{"formula": "CsAgO", "sg": "I4/mmm", "case": "I4/m starting geometry", "xc": "SevenNet-l3i5 (machine-learned potential)", "E − E(I4/mmm) [meV/atom]": 0.00}
{"formula": "YBiCr2O6", "sg": "R3", "xc": "GGA-PBE", "unit-cell parameter a [Å]": 5.526, "c [Å]": 14.35, "crystal density [g/cm3]": 6.536, "mean nearest-neighbour distance [Å]": 2.085, "shortest Cr–neighbor distance in the first coordination shell [Å]": 2.036, "maximum distance from Cr to its first-shell neighbors [Å]": 2.083}
{"formula": "NbCu", "sg": "P63/mmc", "xc": "PET-OMat-S (machine-learned potential)", "shear modulus (VRH average) [GPa]": 30.01, "VRH Young's modulus [GPa]": 84.25, "C11 [GPa]": 180.4, "C12 [GPa]": 156.9, "C13 [GPa]": 111.5, "C33 [GPa]": 196.1}
{"formula": "Ti6GaSb", "sg": "P-6m2", "case": "at 7.5 GPa", "xc": "SevenNet-0 (machine-learned potential)", "volume [Å^3/atom]": 16}
{"formula": "ordered GaP0.4As0.6", "sg": "I-4m2", "case": "uniaxially strained by +1% along [100]", "xc": "GGA-PBE", "m_e* [m0]": 0.04}
{"formula": "As4P3Cl3", "sg": "Pc", "xc": "PBE+D3(BJ)", "unit-cell parameter a [Å]": 3.679, "b-axis length [Å]": 9.961, "c [Å]": 13.30, "crystal density [g/cm3]": 3.481, "mean nearest-neighbour distance [Å]": 2.313, "conventional-cell β [°]": 102.5}
{"formula": "Cu2CdTiS4", "sg": "I-42m", "case": "-2.25% equibiaxial strain in (110)", "xc": "r²SCAN", "remark": "without LO-TO splitting", "ω_max(Γ) [cm^-1]": 422}
{"formula": "Li2CoC2O6", "sg": "Fdd2", "xc": "r²SCAN", "maximum spin magnetic moment on a single atom [μB]": 2.680}
{"formula": "Hg2AsBr", "sg": "R-3m", "xc": "MACE-MPA-0 (machine-learned potential)", "remark": "without LO-TO splitting", "ω_max(Γ) [cm^-1]": 107}
{"formula": "In3Se2S", "case": "two-dimensional structure, strained +0.5% along both in-plane axes", "xc": "GGA-PBEsol", "calculated lowest direct band-gap energy E_dir [eV]": 1.702}
{"formula": "FeBiSb", "sg": "P21/c", "xc": "GGA-PBE", "volume [Å^3/atom]": 22}
{"formula": "MoReS4", "case": "two-dimensional structure, strained -0.75% along both in-plane axes", "xc": "GGA-PBE", "mean nearest-neighbour distance [Å]": 2.396, "distance between the outermost atomic planes [Å]": 3.297, "shortest Re–neighbor distance in the first coordination shell [Å]": 2.381, "maximum distance from Re to its first-shell neighbors [Å]": 2.413}